Q: What does rev-vdW-DF2 give for the dissociation of adsorbed SiClN(C(CH3)(NCH(CH3)2))(CH(CH3)2) into adsorbed iPr-amd and adsorbed SiCl on Co/Si-terminated CoSi2(110) (iPr-amd: N,N'-diisopropylacetamidinate) (remark: not checked against measurements)?
A: The reaction energy with each species adsorbed separately is -0.65 eV.

Q: What does ωB97M-V//ωB97X-D3(BJ) give for the gas-phase dissociation WF6(NHMe2) → WF6 + HNMe2 (remark: not checked against measurements)?
A: The bond dissociation energy D_0 is 0.68 eV.

Q: What does PBEsol give for Y,Ce-codoped polar orthorhombic (Pca2_1) Hf0.5Zr0.5O2 with Y on 12.5% and Ce on 6.25% of the cation sites and compensating vacancies on 3.12% of the O sites (fully relaxed, one Hf13Zr13Y4Ce2O62 special quasirandom structure (SQS), single-domain, x_1 along the long axis and x_3 along P, with P referenced to fluorite) (remark: not checked against measurements; the polar phase is strongly distorted; a more distorted form of the stress-free polar phase is lower)?
A: The 31 component of the piezoelectric stress tensor e is 0.63 C/m2, the 32 component of the piezoelectric stress tensor e is -0.24 C/m2, the 15 component of the piezoelectric stress tensor e is 0.18 C/m2 and the 24 component of the piezoelectric stress tensor e is 0.92 C/m2.

Q: What does RPBE//rev-vdW-DF2 give for the ring-opening step cyclo[CCHCHCHCHCH]* -> CHCHCHCHCHC* on the Ni(111) surface (remark: not checked against measurements)?
A: The reaction energy with each species adsorbed separately is 0.20 eV.

Q: What does r²SCAN+rVV10 on rev-vdW-DF2 geometries give for an ordered monolayer of the carboxylic acid C13H23F3O2 (R-COOH → RCOO* + ½ H2, R = 12,12,12-trifluorododecyl) on clean Cu(111) (remark: this kind of calculation missed its lab check)?
A: The surface coverage that minimizes the energy per molecule (out of 3.04, 3.64 and 4.55) is 4.55 molecules/nm².

Q: What does r²SCAN give for an Au–H defect pair (Au(Si)–H(i)) in diamond cubic Si (Fd-3m) (total magnetization (μB): 2 for q = 0, 1 for q = -1) (remark: the spin is unsure; such values missed their lab check)?
A: The relaxation energy in charge state 0, from the equilibrium geometry of charge state -1 is 0.14 eV and the relaxation energy in charge state -1, from the equilibrium geometry of charge state 0 is 0.13 eV.

Q: What does r²SCAN give for an In atom (bonded to 6 O; 3.85 Å from the defect) at interstitial H (charge -1; as H on metal; nearest metals In at 1.9 Å, In at 1.9 Å, In at 2.5 Å, In at 2.8 Å and Zn at 3.3 Å) in amorphous In-Ga-Zn oxide (In:Ga:Zn = 5:1:3) (remark: such values missed their lab check, which had only other elements; a learned potential made the glass; usually not the lowest form at this charge)?
A: The ¹¹⁵In quadrupolar coupling constant C_Q is -164 MHz and the electric field gradient asymmetry parameter is 0.84.

Q: What does r²SCAN give for the C–vacancy complex in Mo (Im-3m) (C coordination: 5 Mo, vacancy E_f included, reference state: C (diamond)) (remark: not checked against measurements)?
A: The solution energy without ZPE correction is 2.86 eV.

Task: estimate the transition-state theory on HSE06-D3(BJ)//r²SCAN+rVV10 result for MoO2Cl2 adsorbed on a full inhibitor layer of CF3COOH (bound by CF3COOH + OH* → C2O2F3* + H2O; 3.4 per nm²) on a-SiO2 (4.1 OH/nm²) (1.45 nm² surface unit cell, gas-phase pressure of 10 Pa) (remark: not checked against measurements; one patch of a glass that a learned potential made; the slab has a lower form; with estimated vibrations).
Answer: log10(θ) at adsorption-desorption equilibrium for the intact molecule, 400 °C, reactions ignored -10.2

Q: What does r²SCAN+rVV10 give for the reaction nPrCOOH → C4H7O2* + H* (by C-H scission; nPrCOOH = butanoic acid) on bare Ru(0001) (1.01 nm² cell)?
A: The Bader charge of the reacting Ru atom at the transition state is 0.04 e, the Bader charge of the reacting C atom at the transition state is -0.06 e and the Bader charge of the reacting H atom at the transition state is -0.04 e.

Task: estimate the r²SCAN+rVV10 result for the reaction [C4H9S]* + Ru(tmm)(CO)3 → [C4H9S]Ru(tmm)(CO)2* + CO (Ru(tmm)(CO)3 = tricarbonyl(trimethylenemethane)ruthenium) at a full inhibitor layer of butanethiol (bound by BuSH + OH* → C4H9S* + H2O; 3.0 per nm²), less one molecule per cell, on hydroxylated m-ZrO2(-111) with 4.5 bridging OH/nm² (1.33 nm² periodic slab model) (remark: not checked against measurements; an unconfirmed saddle).
Answer: transition-state level, with the zero of energy at the separated reactants 0.63 eV and reaction barrier from the adsorbed state 1.59 eV

Q: What does LAK on r²SCAN geometries give for an O atom (bonded to 3 In and 1 Ga; 2.82 Å from the defect) at an O vacancy (charge +2; the missing O was bonded to 1 In and 2 Zn; nearest metals Zn at 1.9 Å, Zn at 2.3 Å, In at 2.4 Å, Zn at 3.3 Å and In at 3.3 Å) in amorphous InGaZnO4 quenched at 270 K/ps (remark: such values missed their lab check; a learned potential made the glass)?
A: The ¹⁷O quadrupole coupling constant (C_Q) is -2.57 MHz.

Task: estimate the r²SCAN result for an O atom (bonded to 1 In and 2 Ga; 2.94 Å from the defect) at an O vacancy holding one H (charge -1; as H on metal; the missing O was bonded to 2 In and 2 Zn; nearest metals In at 2.1 Å, Zn at 2.2 Å, Zn at 2.3 Å, In at 2.4 Å and In at 2.8 Å) in a-InGaZnO (In:Ga:Zn = 4:2:3) (remark: not checked against measurements; a learned potential made the glass; it may ionize in a larger cell; metals trap two of the electrons, and in HSE06 such forms are almost never as stable as charge +1; without the cell's charged background, about 0.2 eV higher per unit of positive charge; with the core hole its sign may differ).
Answer: O 1s binding energy shift in the initial-state approximation, relative to the O mean in the pristine film 0.36 eV and O 1s BE shift (initial state only, same atom, defective minus pristine) -0.01 eV

Task: estimate the r²SCAN+rVV10 result for a gold film strained to the in-plane lattice constant of bare MgO(100) (3-ML overlayer).
Answer: work function 5.09 eV, minimum first-layer–substrate O distance 2.60 angstrom, Bader atomic charge averaged over the first layer -0.12 e, surface-layer spin moment per atom, magnitude, from Hirshfeld analysis 0.00 μB and surface-layer d-band centre with respect to the Fermi level -3.49 eV

Q: What does LAK on r²SCAN geometries give for a Ga atom (neighbours O at 1.83, 1.89, 1.94 and 2.31 Å; H at 1.61 Å; nearest metal Ga at 2.90 Å; 1.61 Å from the defect) at interstitial H (charge -1; as H on metal; nearest metals Ga at 1.6 Å, Zn at 1.7 Å, Ga at 2.5 Å, Ga at 3.0 Å and In at 3.0 Å) in a-InGaZnO (In:Ga:Zn = 2:3:1) (remark: such values missed their lab check; a learned potential made the glass; usually not the lowest form at this charge; includes a lasting rearrangement of the glass)?
A: The ⁷¹Ga quadrupolar coupling constant C_Q is 18.9 MHz and the electric field gradient asymmetry parameter is 0.51.

Task: estimate the r²SCAN+rVV10 result for the Mg_Al–Hf_Al defect pair at the (10-10) 180° domain wall in wurtzite AlN ({10-10} inversion domain boundary, IDB* structure, charge state q = 0, defect at (0.333, 0.667, 0) and (-0.333, 0.333, -0.5) in fractions of the nonpolar parent cell, defect coverage one per 93 Å²) (remark: not checked against measurements).
Answer: defect–wall interaction energy, with attraction counted as positive 0.047 eV and abs(E_domain 1 − E_domain 2) of the defect 0.071 eV

Task: estimate the HSE06 on r²SCAN+rVV10 geometries result for Y,Si-codoped polar orthorhombic (Pca2_1) HfO2 with Y on 12.5% and Si on 6.25% of the cation sites and compensating vacancies on 3.12% of the O sites (no applied stress, one quasirandom Hf26Y4Si2O62 supercell, lowest-energy route found for polarity inversion of 32 f.u., path unconstrained) (remark: the polar phase is strongly distorted).
Answer: calculated band gap (at the transition state) 5.51 eV

Task: estimate the TASK on r²SCAN geometries result for InGaZnO4 (R3m) containing 3.1×10²¹ cm⁻³ of W_Ga defects (25% of Ga sites) (ordered uncharged dopants of point symmetry m, crystal with separate gallium and zinc layers, r2SCAN-optimized lattice of the undoped material, spin-orbit effects ignored) (remark: not checked against measurements; another form is close in energy, and other methods may prefer it; dopant states pin the Fermi level, so the carrier count is an estimate).
Answer: mean energy of the second-lowest majority-spin W d level in the conduction band (above the valence band edge) 3.32 eV, bottom of the second-lowest majority-spin W d level in the conduction band (above the valence band edge) 3.24 eV, top of the second-lowest majority-spin W d level in the conduction band (above the valence band edge) 3.38 eV, filling of the second-lowest majority-spin W d level in the conduction band 94 % and share on W of the second-lowest majority-spin W d level in the conduction band 72 %

Task: estimate the rev-vdW-DF2 result for the band of the O-H stretch of hydrogen-bonded OH bonded to two Al (the highest in wavenumber of 4 such; one mode per cell) at the reacting site before the step O-H* + O-MoF5* → (O)2MoF4* + HF (earlier: MoF6 binds at O-H and loses F as HF) on hydroxylated α-Al2O3(0001), with 15.3 bridging OH per nm² (1.4 nm² cell) (remark: such values missed their lab check in r2SCAN+rVV10).
Answer: harmonic frequency 3692 1/cm

Q: What does r²SCAN with HSE06 band edges + a polaron self-interaction correction give for interstitial Cu in ZrSiO4 (I41/amd) (remark: a lower state may be missing; less sure for a partly filled d or f shell; the carriers may be the host's own; a charge may not be stable; the host's gap may be too narrow)?
A: The donor level (+/0) above Ev is 5.34 eV and the donor level (+/0) below Ec is 1.11 eV.

Task: estimate the PBEsol result for YPd2Si2 (I4/mmm) (remark: not checked against measurements).
Answer: squared Drude plasma frequency (ħω_p)² along a 21.3 eV² and c-axis Drude plasma energy squared 45.9 eV²

Task: estimate the rev-vdW-DF2//r²SCAN+rVV10 result for the reaction N-H* + SiH3(NSi2H6) → N-SiH3* + disilazane on amorphous Si3N4 film surface with NH2 and NH site densities of 4.3 and 4.3 nm⁻², respectively (1.16 nm² periodic slab model) (remark: not checked against measurements; its edge-sharing tetrahedra may be unusually reactive; one patch of a glass that a learned potential made; the slab has a lower form).
Answer: E(adsorbed products) − E(separated reactants) -0.69 eV, reaction energy from the separated reactants to the separated products -0.25 eV and desorption energy of the gaseous by-product 0.44 eV

Task: estimate the rev-vdW-DF2 result for benzaldehyde adsorbed on TiN(111), with a full layer of O in the places of the next N (molecularly adsorbed at 1.08 per nm²) (remark: not checked against measurements; an idealized termination; a bond of the surface opens).
Answer: E_ads (negative for stable adsorption) -0.90 eV

Task: estimate the r²SCAN result for Mn incorporated on the Ta sublattice in B-Ta2O5 (C2/c).
Answer: net atomic charge of Mn from Bader analysis, defect charge state +2 2.15 e, net atomic charge of Mn from Bader analysis, defect charge state +1 2.07 e, net atomic charge of Mn from Bader analysis, defect charge state 0 2.07 e, net atomic charge of Mn from Bader analysis, defect charge state -1 2.05 e, net atomic charge of Mn from Bader analysis, defect charge state -2 1.90 e and net atomic charge of Mn from Bader analysis, defect charge state -3 1.62 e

Task: estimate the RPBE result for the Σ49 (9-14)[11-2] symmetric tilt grain boundary in fcc Ir (remark: the same calculation in r2SCAN missed its lab check).
Answer: grain boundary energy per unit area 1.759 J m-2

Q: What does PBEsol on HSE06 geometries give for interstitial H next to interstitial N in 4H-SiC (P63mc) (4H polytype, charge +1, spin 1/2, about Cs symmetry, nucleus: Si with 1 N at 1.75 Å and 3 C at 1.84 to 1.88 Å, 1.75 Å from the atom with the most spin)?
A: The spin density integrated over the atom's Voronoi cell is 0.002 electrons.

Task: estimate the r²SCAN + defect scattering theory result for Ta incorporated on the Si sublattice in TiSi2 (Fddd) (a shortest, b intermediate, c longest) (remark: not checked against measurements).
Answer: Tr(Δρ0)/(3c) (c → 0) 28.8 μΩ cm per at.%, Δρ0,a/c in the dilute limit 28.0 μΩ cm per at.%, b-axis residual resistivity per atomic percent in the dilute limit 28.9 μΩ cm per at.% and specific residual resistivity along the c axis (dilute limit) 29.4 μΩ cm per at.%

Task: estimate the ωB97M-V//ωB97X-D3(BJ) result for the gas-phase dissociation NbF5(AsH3)⁺ (in loosely held pieces) → NbF5 + AsH3⁺ (remark: not checked against measurements).
Answer: 0 K dissociation energy 0.53 eV

Q: What does r²SCAN+rVV10 with HSE06 band edges give for Sn incorporated on the Mo sublattice in 2H-MoS2 (P63/mmc) (atoms exchanged with reservoirs of the pure elements) (remark: not checked against measurements)?
A: The formation energy with the Fermi level at midgap is 4.92 eV and the favoured charge state with the Fermi energy at the middle of the band gap is -1 e.

Task: estimate the ωB97X-D3(BJ) result for the gas-phase ligand exchange CuI + SiH2Cl2 → CuCl + SiH2ClI.
Answer: Cu–I bond distance (reacting bond, first reactant) 2.37 angstrom, MBO(Cu–I) for the reacting bond in the first reactant 1.04, Hirshfeld stockholder charge of the first reactant's copper atom 0.36 e, second reactant's reacting Si–Cl bond length 2.04 angstrom, Si–Cl Mayer bond order in the second reactant (reacting bond) 1.18 and Hirshfeld charge of the silicon atom in the second reactant 0.35 e

Task: estimate the LDA result for the Ruddlesden-Popper phase Sr3Ti2O7 ((001) film clamped to the lattice of SrMoO3, space group Cmc21, the ideal Ruddlesden-Popper cell's axes a ≤ b) (remark: the same calculation in PBEsol on the r2SCAN+rVV10 structure missed its lab check; functionals give different space groups).
Answer: electronic contribution to the permittivity along a 5.42, optical dielectric constant along the b axis 5.42 and electronic (ion-clamped) permittivity along c 5.29

Task: estimate the r²SCAN+rVV10 result for an antipolar o-HfO2 (100) film (Pbca, freestanding, 6 cation layers thick) (clean surfaces, biaxial strain ε = +3%, indices of the 10.0 × 5.2 × 5.0 Å bulk cell) (remark: not checked against measurements; it may have no barrier to the lower form; only metastable).
Answer: surface energy (mean of both faces, relative to the equally strained crystal) 2.16 J m-2, E − E_bulk(monoclinic P21/c, unstrained) 730.9 meV per cation, relative energy (vs. this slab's lowest-energy structure found) 61 meV per cation and absolute electrostatic potential energy difference between the vacuum regions on either side of the slab 0.00 eV